InCuO3 [Pnma] by r2SCAN+U -> calculated band gap 1.0 eV
Ga3Fe5Ba4O16 [P1] by HSE06 hybrid DFT -> calculated band gap 4.6 eV
ScAlTiO5 [Pnma] by r2SCAN meta-GGA -> calculated band gap 3.5 eV
NaRh2NbO6 [R3] by r2SCAN meta-GGA -> calculated band gap 0.1 eV
CuAl2PN4 [Pnma] by HSE06 hybrid DFT -> calculated band gap 3.6 eV
Ta2ZrO7 [R-3m] by r2SCAN+rVV10 -> calculated band gap 2.8 eV
Mn2La2Ge2N [C2/m] by r2SCAN meta-GGA -> calculated band gap 0.0 eV
MoF3 [R-3c] by r2SCAN+U -> calculated band gap 4.3 eV
K2Zn7Po4 [P-1], no spin by r2SCAN meta-GGA -> calculated band gap 0.2 eV
PbF2 [P63/mmc] by r2SCAN meta-GGA -> calculated band gap 4.5 eV [measured: PbF2 (CaF2 type, Fm-3m): band gap 5.0 eV (approximate)]
TeS [P3221], spin-restricted by r2SCAN+rVV10 -> calculated band gap 0.7 eV
Cu3VS3 [R-3] by r2SCAN+rVV10 -> calculated band gap 0.0 eV
MgZnTe2 [I-42d] by HSE06 hybrid DFT -> calculated band gap 2.7 eV
AcTlTe2 [Fm-3m] by HSE06 with spin-orbit coupling -> calculated band gap 1.0 eV
TaTi2GaO8 [P2/m] by r2SCANh -> calculated band gap 3.5 eV
BaLi2Ge [Pmmn] by HSE06 hybrid DFT -> calculated band gap 0.0 eV